| Formula | Functional | Remark | Result |
|---|---|---|---|
| body-centered cubic Nb(110)/tetragonal SnO<sub>2</sub>(100) | r2SCAN+rVV10 | this method failed a lab check: work of separation | work of separation W<sub>sep</sub> 4.38 J/m2 |
| orthorhombic PtGe(011)/orthorhombic PtSi(011) | r2SCAN+rVV10 | - | work of separation W<sub>sep</sub> 2.73 J/m2; closest atomic contact across the interface 2.45 Å; contact potential difference -0.103 eV |
| R32 Ni3Se2(10-11) on R32 Ni3S2(10-11) | r2SCAN+rVV10 | - | work of separation W<sub>sep</sub> 1.82 J/m2; closest atomic contact across the interface 2.26 Å; contact potential difference -0.0207 eV |
| R-3m RbDyS2(11-20) on Pnma Ca2Ge(001) | r2SCAN+rVV10 | - | work of separation W<sub>sep</sub> 0.779 J/m2; closest atomic contact across the interface 2.72 Å; interface dipole -0.507 eV |
| orthorhombic ZrGe<sub>2</sub>(010)/face-centered cubic Pd(100) | r2SCAN+rVV10 | - | work of separation W<sub>sep</sub> 4.66 J/m2; closest atomic contact across the interface 2.50 Å; contact potential difference -0.934 eV |
| Pm-3m PbTiO3(100) on P4mm BaTiO3(100) | r2SCAN+rVV10 | - | work of separation W<sub>sep</sub> 2.62 J/m2; closest atomic contact across the interface 1.99 Å; interface dipole 3.10 eV |
| cubic ZnSe(110)/cubic AlAs(110) | r2SCAN+rVV10 | - | work of separation W<sub>sep</sub> 1.53 J/m2; closest atomic contact across the interface 2.40 Å; interface dipole -0.109 eV |
| orthorhombic Sb<sub>2</sub>S<sub>3</sub>(100)/orthorhombic YCrO<sub>3</sub>(001) | r2SCAN+rVV10 | - | work of separation W<sub>sep</sub> 0.776 J/m2; closest atomic contact across the interface 2.19 Å; interface dipole 0.0837 eV |